Computed values

r2SCAN+rVV10 predicts that a vacuum-separated ZrO$_{2}$ (210) slab containing 5 cation planes and constructed from the antipolar orthorhombic structure (space group Pbca) (Miller indices referred to a 10.1 × 5.3 × 5.1 Å cell, clean surface) (remark: not checked against measurements; the k-mesh can miss a band edge) has an electron affinity E$_{ea}$ of the termination with the higher vacuum energy, using the bulk conduction band edge of 2.01 eV and an electron affinity from the bulk CBM at the surface with the lower vacuum level of 1.91 eV.